HSE gives interstitial H in amorphous Ga-Zn oxide (Ga:Zn = 1:2) (mean over sites) (remark: a learned potential made the glass; not checked against measurements) a lowest single-hop barrier, charge +1, proton hopping to another O of 0.62 eV.

B3LYP-D4/C-PCM with no outer waters gives [Ga(C$_2$H$_8$N$_2$)(H$_2$O)$_4$]³⁺ in aqueous solution (octahedral, singlet, ligand bound by 2 amine N; ligand, in any protonation state: ethylenediamine) a highest harmonic frequency of 3788 1/cm.

optB88-vdW//rev-vdW-DF2 gives WCl$_4$* dissociation to WCl$_3$* + Cl* at the (110) surface of tungsten (remark: this method puts whole depositions too far uphill) a ΔE$_{rxn}$ (species adsorbed separately) of -0.53 eV.

r2SCAN+rVV10 on rev-vdW-DF2 geometries predicts that an ordered monolayer of the silanetriol C18H40O3Si (O-H* + R-Si(OH)3 → O-Si(OH)2R* + H2O, R = octadecyl) on surface-hydroxylated alpha-Al$_2$O$_3$(0001) with bridged OH groups at an areal density of 15.3 nm⁻² (5.11 molecules per nm², 1 per cell) (remark: not checked against measurements; the silanes aren't cross-linked) has a SAM formation energy per molecule vs the unfunctionalized surface and gas-phase precursor (negative if exothermic) of -1.35 eV.

GGA-PBEsol predicts that monoclinic HfO$_2$ (P2$_1$/c) (baddeleyite structure, axes a < b < c, β = 100°, in shear on (110) along [001], other stresses relaxed) (remark: the same calculation in r2SCAN missed its lab check) has a theoretical shear strength at the first true-stress peak of 12.4 GPa.

r2SCAN+rVV10 gives individual V atom on a substrate-free, vacancy-free h-BN single layer (at the transition state for passing through) an energy penalty for distorting the sheet of 11.92 eV.

RPBE predicts that Cu self-diffusion in bulk fcc Cu (remark: the same calculation in r2SCAN missed its lab check) has a migration barrier of the Cu vacancy of 0.69 eV and a migration barrier of the Cu self-interstitial of 0.12 eV.

rev-vdW-DF2 gives CH$_3$CH(CH$_3$)CH$_3$ bound to the (001) face of β-Mo$_2$N terminated by both molybdenum and nitrogen (remark: this method missed its lab check) an adsorption energy E$_{ads}$ (negative = bound) of -0.54 eV and a formation energy referenced to gas-phase CH$_4$ and H$_2$ of 1.36 eV.

PW6B95-D3(BJ)//ωB97X-D3(BJ) gives an intermediate minimum on the potential energy surface for the gas-phase ligand exchange Ga(CH$_3$)$_3$ + BH$_3$ → GaH(CH$_3$)$_2$ + BH$_2$CH$_3$ (singlet, with both the old and the new bonds) (remark: not checked against measurements) a H$_{rel}$ (298 K, separated reactants as zero) of -117.9 kJ/mol.

DFT-LDA predicts that charge-compensated Er-doped tetragonal HfO$_2$ (P42/nmc) with Er on 12.5% of cation sites and vacancies on 3.12% of O sites (stress-free, one quasi-random Hf28Er4O62 cell) (remark: not checked against measurements; the tetragonal cell is distorted, and is tetragonal only on average) has a mean optical dielectric constant of 5.07.

r2SCAN ΔSCF on HSE06 geometries predicts that a Hf atom (bonded to 5 O at 1.90 to 2.10 Å; 4.5 Å from the defect's centre; 1.6 Å into the amorphous HfO2 from the interface) at an O vacancy with added H (charge +3; 0.3 Å into the amorphous HfO2 from the interface) in a stack of a-HfO$_2$/a-In$_3$GaZn$_2$O$_8$ stack (remark: atoms' shifts narrowly missed their lab check; one small model of the interface; includes a wider rearrangement of the stack; atoms move off their sites; the passivant doesn't stay bonded at the defect; the frozen core made Hf's shifts 21% too large in test molecules) has a XPS binding-energy shift of Hf 4f from the same atom's defect-free value of 0.72 eV.

r2SCAN-D4//ωB97X-D3(BJ) predicts that the gas-phase dissociation CF3CH2 → CH2=CF2 + F (parent molecule: 2,2,2-trifluoroethyl radical) (remark: not checked against measurements) has a bond dissociation energy at 0 K of 2.86 eV.

r2SCAN+rVV10//rev-vdW-DF2 predicts that HCl/TaSi$_2$(10$\bar{1}$2) (Si-terminated) (remark: the same calculation in rev-vdW-DF2 missed its lab check) has an adsorption energy E$_{ads}$ (negative = bound) of -0.24 eV.

PBE0-D3(BJ) gives the gas-phase reaction AlF2Cl → AlF2 + Cl an initial-state Al-Cl bond length for the ligand that is lost of 2.060 angstrom, a sum of Wiberg-Mayer bond orders to the leaving ligand of 1.00, a relaxed stretching force constant of the bond being broken of 296 N/m, a Q$_{Bader}$(L), L = leaving ligand, reactant geometry of -0.80 e and an unrelaxed electronic dissociation energy of 478 kJ/mol.

r2SCAN-D4//ωB97X-D3(BJ) predicts that the gas-phase ion-pair formation e⁻ + SiMe2(OSiH3) → SiMe2⁺ + SiH3O⁻ + e⁻ (remark: not checked against measurements) has a thermochemical threshold E$_{th}$(0 K) of 9.06 eV.

B2GP-PLYP-D3(BJ)//ωB97X-D3(BJ) predicts that the gas-phase dissociative ionization e⁻ + AlClI → AlI + Cl⁺ + 2 e⁻ (remark: not checked against measurements) has a thermochemical threshold E$_{th}$(0 K) of 15.95 eV.

HSE predicts that a Si dangling bond (backed by two O and one Si) with added OH near the interface of SiO2 on Si(110) (1.4 Å into the amorphous SiO2 from interface 1) (remark: one site in one model) has a M$_{tot}$ (spin) for charge state 0 of 0.00 μB.

transition-state theory on r2SCAN+rVV10 (no better than guessing on published processes) predicts that the initial uptake of MoOCl4 after the inhibitor pyridine (100 Pa; a layer with a one-molecule gap in each cell wherever it stays) on pristine Mo(110) compared to a-SiO$_2$ with a surface OH density of 4.1 per nm² (precursor at 10 Pa) (remark: this method missed its lab check on sticking probabilities; first steps on ideal surfaces, not a film's selectivity; one patch of a glass that a learned potential made; the slab has a lower form; this approach missed its lab check on selectivity; uptake on Mo(110) is rough) has a log10 of the ratio of the uptake rate on Mo(110) to that on SiO$_2$ at 250 °C of 1.2, a log10 of the ratio of the uptake rate on Mo(110) to that on SiO$_2$ at 400 °C of 1.8 and a log10 of the ratio of the uptake rate on Mo(110) to that on SiO$_2$ at 550 °C of 2.3.

DFT-LDA gives antipolar orthorhombic (Pbca) Hf0.5Zr0.5O2 with Ce on 18.8% of the cation sites (stress-free, one quasi-random Hf13Zr13Ce6O64 cell) (remark: not checked against measurements) a relative energy (polar Pca2_1 phase = 0) of -2.5 meV per formula unit.

transition-state theory on r2SCAN+rVV10 predicts that the reaction Si3H8(g) → Si2H5* + SiH3* (dissociative adsorption; Si2H5 goes to the Si atom and SiH3 to the Ge atom) at neighbouring atoms of two dimers in one row (bare Si and bare Ge) on otherwise H-terminated Si(001)-(2×1) (2.36 nm² cell) (remark: this method missed its lab check on barriers; a lower path may exist) has a decadic logarithm of the rate per available site in 1/s, from the gas phase over the barrier, at 1 Torr and 400 °C of 2.2, a decadic logarithm of the rate per available site in 1/s, from the gas phase over the barrier, at 1 Torr and 600 °C of 1.8, a decadic logarithm of the rate per available site in 1/s, from the gas phase over the barrier, at 1 Torr and 800 °C of 1.6, a decadic logarithm of the rate per available site in 1/s, from the gas phase over the barrier, at 1 Torr and 1000 °C of 1.5, a log10[k(400 °C)/s⁻¹], starting from the adsorbed state of 9.7 and a log10[k(600 °C)/s⁻¹], starting from the adsorbed state of 10.2.

r2SCAN+rVV10//rev-vdW-DF2 predicts that the F* adlayer on Si-terminated ZrSi$_2$(021) (cell axes c < a < b) (0.92 nm² cell) (remark: not checked against measurements; lies above a mixture of thinner and denser layers in rev-vdW-DF2) has an integral formation energy per adsorbate at 4.4 nm⁻², referred to gaseous F$_2$ of -4.29 eV.

rev-vdW-DF2 with spin-orbit coupling predicts that a 3-layer stack of InSe in AbbA BccB AbbA stacking (sites lettered from the bottom, anions in capitals, doped by two symmetric gates, carriers at 300 K, atoms held fixed) (remark: not checked against measurements) has a carrier density in layer 1 from the bottom normalized to the total of 0.3×10¹³ holes/cm² of 0.27, a carrier density in layer 2 from the bottom normalized to the total of 0.3×10¹³ holes/cm² of 0.47, a carrier density in layer 3 from the bottom normalized to the total of 0.3×10¹³ holes/cm² of 0.27, a fraction of carriers in layer 1 from the bottom at an electron density of 0.3×10¹³ cm⁻² of 0.32, a fraction of carriers in layer 2 from the bottom at an electron density of 0.3×10¹³ cm⁻² of 0.37 and a fraction of carriers in layer 3 from the bottom at an electron density of 0.3×10¹³ cm⁻² of 0.32.

GGA-PBEsol predicts that wurtzite ZnO with Li on 4.17% of the cation sites and Ga on 4.17% of the cation sites (stress-free, one quasi-random Zn44Li2Ga2O48 cell, single domain) (remark: not checked against measurements) has a C11 of 196 GPa, a C12 of 117 GPa, a C13 of 102 GPa, a C33 of 206 GPa and a C44 of 36 GPa.

rev-vdW-DF2 predicts that amidinate ligand loss Al(Me-amd)I2* → AlI$_2$* + Me-amd* on mixed Al/Co-terminated CoAl(110) (Me-amd: N,N'-dimethylacetamidinate) (remark: this method missed its lab check; an adsorbate has partly split; close to its periodic image, so may depend on the cell's size; only an estimate, as no saddle converged; further bonds break past the saddle) has an intrinsic activation energy of the surface step, from the adsorbed reactant of 2.65 eV.